Computed values

Within r2SCAN+rVV10, BaScBi [I4/mmm] is found to have a N_5d(E_F) of Ba in states/(eV·Ba atom) of 0.82, a N_3d(E_F) of Sc in states/(eV·Sc atom) of 0.87, a N_6s(E_F) of Bi in states/(eV·Bi atom) of 0.009 and a N_6p(E_F) of Bi in states/(eV·Bi atom) of 0.056.

Within r²SCAN, CuAuSeS3 [P2_1/m] is found to have a Cu 3d electron count per atom (filled states) of 9.7, an occupied Cu 3d band center relative to the valence band maximum of -2.09 eV, an Au 5d electron count per atom (filled states) of 9.3, an occupied Au 5d band center relative to the valence band maximum of -4.75 eV, a Se 4p electron count per atom (filled states) of 4.6 and an occupied Se 4p band center relative to the valence band maximum of -2.85 eV.

Ta6Mn7 [R-3m] was studied in r²SCAN, where its Ta 5d electron count per atom (filled states) equals 4.1, its centroid of the occupied Ta 5d PDOS (E_F = 0) equals -2.14 eV, its Mn 3d electron count per atom (filled states) equals 5.7 and its centroid of the occupied Mn 3d PDOS (E_F = 0) equals -2.51 eV.

Within r2SCAN+U, SrCu(OH)4·H2O [P2/c] is found to have a formation energy of -1.42 eV/atom.